## a-Si$_{3}$N$_{4}$ with 4.3 NH$_{2}$/nm² and 4.3 NH/nm², etch step (*N)2SiF2 + H2O(g) → (*N)SiF2(OH) + *NH (H2O breaking the Si-N back bond; once the site has reacted with 1 HF; the site also has a dative bond to *NH), at the Si that starts bonded to F at 1.64, F at 1.68, N at 1.86, N at 1.96 and N at 1.97 Å, whose 1.96 Å bond breaks, 1.16 nm² cell
r²SCAN+rVV10 results
remark: one patch of a glass that a learned potential made; one site of one small amorphous model; the surface is metastable, as it has a lower form
calculated gap of the thin slab with its surface states (before the step): 3.73 eV